{"compound": "ordered Bi2S1.5Te1.5", "system": "nanosheet", "method": "hybrid DFT (HSE06)", "computed Eg (direct) [eV]": 1.883}
{"compound": "HgAg6Cl8", "space_group": "#225", "method": "GFN1-xTB (tight binding)", "remark": "without LO-TO splitting", "highest phonon wavenumber at q = 0 (without LO–TO splitting) [cm⁻¹]": 227}
{"compound": "MnRhNiGe", "space_group": "F-43m", "method": "PET-OMat-S (machine-learned potential)", "min. optical phonon freq. at Γ (imag. as negative) [cm⁻¹]": 122.2}
{"compound": "CdBe4STe4", "space_group": "#44", "method": "HSE06@PBE", "computed Eg (direct) [eV]": 3.103}